DFT results

crystal & space group & system & method & remark & electron band mass [m_0] & measured \\
\hline
TiO2-II & - & (100) biaxial strain, ε_∥ = +2%, ε_⊥ = 0 & GFN1-xTB (tight binding) & doubtful & 4.43 & unstrained TiO2 (anatase, I41/amd): electron mass 1 m_e (approximate) \\
ordered W0.5Mo0.5Te2 & P-3m1 & (0001)-plane biaxial strain: -0.75% & rev-vdW-DF2 & - & 0.47 & - \\
CdZnP2S6 & C2 & - & PBE+D3(BJ) & - & 0.29 & - \\
ordered Zr0.5Ti0.5O2 & P-42_1m & - & GLLB-SC & doubtful & 2.68 & - \\
GaScB2N4 & Cm & - & DFT (PBEsol) & - & 0.80 & - \\
BeGeF4 & Pnma & - & RPBE & - & 0.99 & - \\
InGa2N3 & P3m1 & (0001) biaxial strain, ε_∥ = +3%, ε_⊥ = 0 & GLLB-SC & - & 0.11 & - \\
NaBiS2 & R-3m & - & DFT (r2SCAN) & - & 0.27 & - \\
Mg2SnSiO6 & R3 & - & DFT (PBE) & - & 0.38 & - \\
KScSn2O6 & Amm2 & at 10 GPa & DFT (r2SCAN) & - & 0.28 & - \\
Ba2CaHf3O9 & Cmmm & - & DFT (LDA) & - & 0.46 & - \\
SrAl2ZrO6 & P4/mmm & - & rSCAN & - & 0.65 & - \\
Mg6S3Te2Se & P31m & - & DFT (PBEsol) & - & 0.23 & - \\
CsCu2Br3 & Cmcm & - & DFT (r2SCAN) & - & 0.35 & - \\
anatase-type SnO2 & I4_1/amd & - & GLLB-SC & - & 0.28 & SnO2 (P42/mnm): electron mass 0.3 m_e (density-of-states) \\
Ba2YNbO6 & Fm-3m & - & mBJ & doubtful & 0.89 & - \\